Calculated properties

[rev-vdW-DF2//r2SCAN+rVV10] (101)-oriented alpha-cristobalite SiO2 with a silanol number of 4.9 OH/nm2 (all single silanols), reaction O-SiHMe2* + H2O → O-SiMe2(OH)* + H2 (co-reactant's ligand exchange; following O-H* + SiH2Me2 → O-SiHMe2* + H2; the grafted Si is bonded to one O of the surface), simulation cell of area 1.63 nm² (remark: not checked against measurements): binding energy of the reactant to the surface (negative if bound) = -0.65 eV, reaction energy after byproduct desorption, relative to the separated reactants = -1.35 eV, reaction energy from isolated reactants to adsorbed products (before desorption) = -1.42 eV, energy required to desorb the gaseous product = 0.07 eV
[r2SCAN+rVV10] SrF2(111), ligand transfer F* + Sn(acac)2 → acac* + SnF(acac), which hands acac to a top Sr atom (originally bonded to 7 F), 1.29 nm² cell: equilibrium length of the newly formed O-Sr bond in the optimized product structure = 2.77 Å